DFT results

ordered MnS0.5Te0.5 (space group P21/m), -0.8% uniaxial strain parallel to [001] by SevenNet-0 (machine-learned potential) → average volume per atom 20.5 Å^3/atom
Gd2Ru4In17 (space group I-42m) by PBE+U → largest single-site spin moment (m_max) 6.960 Bohr magnetons
barium oxide (BaO) (space group P4/nmm) by r2SCAN meta-GGA → average electron effective mass 0.70 m₀ [measured: BaO (phase not stated): electron mass 0.86 m_e (500 to 700 K, polaron, Hall mobility)]
HfZrNi2Sn2 (space group R3m), +2% uniaxial strain along [0001] by DFT-LDA → theoretical energy gap 0.39 eV
rock-salt scandium phosphide (space group Fm-3m) by GGA-PBE → bulk modulus 98 GPa
MgZn4S4Se (space group R3m), (0001) biaxial strain, ε = +1.2% by PET-MAD-S 1.6 (machine-learned potential) → ΔE vs. the undeformed cell 2.410 meV atom⁻¹, average in-plane stress (σxx + σyy)/2 (tensile > 0) 1.556 GPa
SnGeO4 (space group P21/c) by HSE06@PBE → theoretical energy gap 2.85 eV
ordered ZnSe0.5Te0.5 (space group P-4m2) by PET-OMat-S (machine-learned potential) → C44 31.20 GPa, Poisson's ratio (Voigt–Reuss–Hill average) 0.290, longitudinal sound speed in the polycrystalline material 3.858 km/s, shear sound speed (polycrystalline) 2.099 km/s, Debye temperature from elastic constants 233.7 K